Fr3Y2LuS6 (space group No. 12); HISS; longitudinal speed of sound in a polycrystal 3.854 km/s; transverse speed of sound in a polycrystal 2.233 km/s; elastic Debye temperature 239.6 K
Cd2InSbO6 (space group R3), neutral H interstitial, 30-atom cell; DFT (r2SCAN); largest shift of a host atom 0.756 Å